Simulation summary

Calculations on Ta$_{4}$SnC$_{2}$Te in P$\bar{6}$m2, No. 187 with DFT-PBEsol yield a density of states within about 0.2 eV of the Fermi energy of 0.479 states/eV per atom.

With BEEF-vdW, we obtain for cadmium iron mercury telluride (Cd$_{2}$FeHgTe$_{4}$) in Pmm2, No. 25 (under uniaxial strain of +2.25% in the [010] direction) a highest spin moment of any atom of 3.234 μB.

With vdW-DF-C09, we obtain for magnesium scandium titanium oxide (MgSc$_{2}$TiO) in P4/mmm, No. 123 (remark: doubtful: it includes the strain energy of another functional's geometry) a formation energy per atom of -1.31 eV/atom.

Calculations on Ga6S2OSe6 in Imm2 (on the lattice of Al6S2OSe6) with GW (G₀W₀@r²SCAN) yield a theoretical bandgap energy of 3.11 eV.

Calculations on TiMo$_{2}$S$_{2}$Se$_{4}$ in P3m1, No. 156 with HSE06+D3(BJ) (remark: doubtful: it includes the strain energy of another functional's geometry) yield a formation energy per atom of -0.94 eV/atom.

Calculations on SrMg$_{2}$As$_{2}$O$_{8}$ in R$\bar{3}$, No. 148 with SevenNet-0 (machine-learned potential) yield a K$_{0}$ of 53 GPa.

With MS0, we obtain for Mn5FePt2Ni8 in P-1 (-3% biaxial strain in the (001) plane) a density of states within about 0.4 eV of the Fermi energy of 0.808 states/eV per atom, a spin polarization around the Fermi energy of 10.79 % and a highest spin moment of any atom of 3.459 μB.

Calculations on tantalum digermanide in I4/mmm, No. 139 with DFT-HSE06 yield a longitudinal sound velocity v$_{l}$ (polycrystalline) of 5.606 km s⁻¹, a speed of sound (shear waves, polycrystal) of 3.532 km s⁻¹ and a θ$_{D}$ from elastic constants of 459.2 K.